crystal  symmetry  method  site moments (Pu) [μB]  site moments (Ti) [μB]
K4Pu3TiTe8  R-3m  r2SCAN+rVV10  4.98  0.99